DFT results

We ran optPBE-vdW on a (001) slab of tetragonal NbMo2 in I4/mmm, tetragonal (19.1 Å film) and found that its density of states within about 0.2 eV of the Fermi level is 1.058 states/eV per atom.
We ran DFT-r2SCAN on rhombohedral CoPdNi5 in R3m, rhombohedral and found that its density of states within about 0.2 eV of the Fermi level is 1.186 states/eV per atom, its spin polarisation near the Fermi level is -75.06 % and its largest spin moment on one atom is 1.997 μB.
When the (11-20) surface of Mg2B in P-3m1 (6.3 Å film) is calculated with MGGAC, the density of states within about 0.2 eV of the Fermi level is 0.275 states/eV per atom.
We ran optB88-vdW on TaNb2W3 in P4/mmm and found that its density of states within about 0.2 eV of the Fermi level is 0.649 states/eV per atom.
We ran AM05 on Nb5S4 in I4/m and found that its density of states within about 0.2 eV of the Fermi level is 0.540 states/eV per atom.
We ran rev-vdW-DF2 on a (101) slab of tetragonal RhSn2 in I4/mcm, tetragonal (10.6 Å film) and found that its density of states within about 0.2 eV of the Fermi level is 0.582 states/eV per atom.
We ran r2SCAN+SOC on a (001) slab of tetragonal Ta4Mo in I4/mmm, tetragonal (8.2 Å film) and found that its density of states within about 0.2 eV of the Fermi level is 0.920 states/eV per atom.
When a (110) slab of tetragonal MgNi2Al in P4/mmm, tetragonal (4.1 Å film) is calculated with DFT-HSE06, the density of states within about 0.2 eV of the Fermi level is 0.468 states/eV per atom.
We ran DFT-PBEsol on a (100) slab of tetragonal vanadium monoxide (VO) in P4/nmm, tetragonal (4.2 Å film) and found that its density of states within about 0.2 eV of the Fermi level is 0.947 states/eV per atom.
When a (001) slab of orthorhombic LaIrIn4 in Pmma, orthorhombic (7.4 Å film) is calculated with DFT-r2SCAN, the density of states within about 0.2 eV of the Fermi level is 0.636 states/eV per atom.
We ran DFT-HSE06 on a (010)-cut slab of Sc6Zn5Sn (about 7 Å thick ({110} on the underlying cubic axes), with Zr for the outermost Sc) and found that its density of states within about 0.2 eV of the Fermi level is 0.739 states/eV per atom.
When Mg4Pt2Ag in R-3m is calculated with LDA+SOC, the density of states within about 0.2 eV of the Fermi level is 0.328 states/eV per atom.